Within HSE06, a B atom occupying a C lattice site next to a Cl atom occupying a C lattice site in 4H-SiC (lowest-energy structure taken separately for each charge) (remark: not checked against measurements) is found to have a relaxation volume ΔV_rel of the +1 charge state, Fermi energy at the valence band edge of 15.8 Å3, a defect relaxation volume in charge state +1 at E_F = E_CBM of 16.2 Å3, a linear strain dependence of the formation energy under in-plane biaxial tension on (001), defect charge +1, Fermi level pinned at the valence band edge of -443 meV/%, a dE_f/dε for uniaxial stress ∥ [100] (ε > 0 in tension, q = +1, E_F = E_VBM, min. over orientations) of -177 meV/% and a formation energy change per unit tensile strain under [100] uniaxial stress, highest value over orientations, q = +1, E_F at the valence band maximum of -172 meV/%.

Within HSE06, Lu on Hf's site next to Si on Hf's site in monoclinic HfO2 [P21/c] (in its lowest form at each charge) (remark: not checked against measurements) is found to have a relaxation volume ΔV_rel of the -1 charge state, Fermi energy at the valence band edge of 5.3 Å3, a defect relaxation volume in charge state -1 at E_F = E_CBM of 5.2 Å3, a linear strain dependence of the formation energy under in-plane biaxial tension on (001), defect charge -1, Fermi level pinned at the valence band edge of -44 meV/% and a first derivative of the defect formation energy with respect to tensile strain, [100] uniaxial stress, q = -1, Fermi level pinned at the top of the valence band of -115 meV/%.